Calculated properties

Crystal & Symmetry & measured & Method & Result \\
\hline
Pt$_{2}$Ra & P6/mmm, hexagonal & - & PBE & density 12.37 g/cm³; cohesive energy 4.78 eV/atom; states at Fermi level 0.18 per eV per atom \\
antiperovskite Ca$_{3}$PN & Pnma, orthorhombic & - & r²SCAN+rVV10 & density 2.66 g/cm³; energy above competing phases -118 meV/atom; cohesive energy 4.28 eV/atom \\
PdLa & Fm$\bar{3}$m, cubic & - & PBE & density 7.35 g/cm³; energy above competing phases 72 meV/atom; cohesive energy 4.72 eV/atom; states at Fermi level 0.62 per eV per atom \\
AgGeSb$_{2}$Te$_{5}$ & P3m1, trigonal & - & r²SCAN+D4 & density 6.79 g/cm³; states at Fermi level 0.42 per eV per atom \\
Zn$_{2}$GeSe$_{4}$ & I$\bar{4}$, tetragonal & - & r²SCAN+rVV10 & density 5.26 g/cm³; cohesive energy 3.20 eV/atom \\
LaPdSn & Pnma & - & PBEsol & density 8.53 g/cm³; states at Fermi level 0.89 per eV per atom \\
Ca6TeO6(O2)3 & R-3 & - & r²SCAN & density 3.61 g/cm³; energy above competing phases 102 meV/atom; cohesive energy 4.87 eV/atom \\
ScLa$_{3}$Sb$_{2}$ & P$\bar{4}$m2, tetragonal & - & r²SCAN+rVV10 & density 6.26 g/cm³; energy above competing phases 79 meV/atom; cohesive energy 4.74 eV/atom \\
Ba2BiInO6 & C2/m & - & r²SCAN & density 7.61 g/cm³; energy above competing phases -34 meV/atom; cohesive energy 4.72 eV/atom \\
Th$_{2}$BaN$_{3}$ & P$\bar{3}$m1, trigonal & - & r²SCAN & density 9.32 g/cm³; energy above competing phases 5 meV/atom; cohesive energy 6.26 eV/atom; states at Fermi level 0.26 per eV per atom \\
Cd3SiO5 & P4/nmm & - & r²SCAN & density 6.35 g/cm³; energy above competing phases 1 meV/atom; cohesive energy 4.34 eV/atom \\
Be$_{2}$SiS$_{4}$ & I$\bar{4}$, tetragonal & - & r²SCAN & density 2.44 g/cm³; energy above competing phases 56 meV/atom; cohesive energy 4.41 eV/atom \\
ZnRbCsO$_{2}$ & Ima2, orthorhombic & - & r²SCAN & density 5.06 g/cm³; energy above competing phases 22 meV/atom; cohesive energy 3.13 eV/atom \\
RuLaGe & P4/nmm, tetragonal & - & r²SCAN+rVV10 & density 7.93 g/cm³; energy above competing phases -19 meV/atom; cohesive energy 5.74 eV/atom; states at Fermi level 0.79 per eV per atom \\
TaBiK$_{2}$O$_{6}$ & Fm$\bar{3}$m, cubic & - & r²SCAN+rVV10 & density 7.00 g/cm³; cohesive energy 5.12 eV/atom \\
CaUO4 & R-3m & density 7.45 g/cm³ & r²SCAN & density 7.44 g/cm³; energy above competing phases -127 meV/atom; cohesive energy 6.63 eV/atom \\